First-principles data

1. ZnIn2Se3 in R3m, bands: hse06, direction: fastest, kelvin: 300, field: 100, length: 50: ensemble Monte Carlo (on r²SCAN's valleys corrected by HSE06) electron peak velocity v_peak 1.12 10⁷ cm/s, field E at which electron vd reaches 90% of v_max 16 kV/cm, electric field at peak electron drift velocity 23 kV/cm, electron drift velocity reduction from E_peak to 2E_peak 32 %, electron vd (100 kV/cm) 0.44 10⁷ cm/s, average electron energy at 100 kV/cm 0.521 eV
2. MgCd3Se4 in P-43m, bands: hse06, direction: fastest, kelvin: 300, field: 100, length: 50: ensemble Monte Carlo (on r²SCAN's valleys corrected by HSE06) electron peak velocity v_peak 1.73 10⁷ cm/s, electron vd (100 kV/cm) 0.96 10⁷ cm/s, mean electron velocity over the first 50 nm of travel (E = 100 kV/cm) 3.00 10⁷ cm/s
3. KSi3As3 in Pmn2_1, bands: hse06, direction: fastest, kelvin: 300, field: 100, length: 50: ensemble Monte Carlo (on r²SCAN's valleys corrected by HSE06) (remark: with couplings borrowed from higher states) electron peak velocity v_peak 1.07 10⁷ cm/s, field E at which electron vd reaches 90% of v_max 78 kV/cm, electron vd (100 kV/cm) 1.03 10⁷ cm/s, average electron energy at 100 kV/cm 0.122 eV, mean electron velocity over the first 50 nm of travel (E = 100 kV/cm) 1.09 10⁷ cm/s, Monte Carlo electron mobility along the field 220 cm²/Vs
4. Li2MgSe2 in R3m, bands: hse06, direction: fastest, kelvin: 300, field: 100, length: 50: ensemble Monte Carlo (on r²SCAN's valleys corrected by HSE06) (remark: still rising where the simulation ends) electron peak velocity v_peak 1.12 10⁷ cm/s